compound; symmetry; case; theory; remark; highest zone-center phonon [cm-1]
Br₂O₂Sr₂Zn; No. 12; -; GGA-PBEsol; without LO-TO splitting; 687
zirconium nickel arsenide (ZrNi₅As); No. 123; -; GGA-PBEsol; without LO-TO splitting; 294
CGa₄O₄; No. 82; uniaxial [110] strain of +1.5%, laterally clamped; r²SCAN; without LO-TO splitting; 765
As₇B₂Ga₂In₃; No. 160; -; PET-OMAD-S (machine-learned potential); without LO-TO splitting; 603
TlGeSbBr6; P312; -; vdW-DF2; "doubtful: it relaxed to a cell whose proportions differ from the given one's by over 8%; without LO-TO splitting"; 166
Y-Fe-Zn compound Y₃FeZn₂; No. 123; -; GGA-PBEsol; without LO-TO splitting; 175
SeSiTh; No. 139; shear strain of +3% between the [110] and [001] directions; PET-MAD-S 1.6 (machine-learned potential); without LO-TO splitting; 287
potassium lanthanum selenide (KLaSe₂); No. 194; -; r²SCAN; without LO-TO splitting; 193
calcium vanadium zinc fluoride (CaVZnF₆); No. 149; +2.4% isotropic strain within the (0001) plane; GGA-PBEsol; without LO-TO splitting; 432
tantalum oxide (TaO₂); No. 136; in the VO₂ lattice; r²SCAN; without LO-TO splitting; 964
barium nickel titanium oxide (BaNi₂Ti₂O₇); No. 139; -; HSE; "not the ground state; without LO-TO splitting"; 679
BrO₆PtRb; No. 149; -; r²SCAN; without LO-TO splitting; 684
rock-salt OZr; No. 225; -; HSE; without LO-TO splitting; 412
Nb-Mo-Pt compound Nb₄Mo₃Pt; No. 47; -; HSE; without LO-TO splitting; 264
titanium tin platinum selenide (TiSnPtSe₆); No. 156; +2.4% isotropic strain within the (0001) plane; rVV10; without LO-TO splitting; 233
NOSb; No. 9; +1% isotropic strain within the (001) plane; HSE; without LO-TO splitting; 928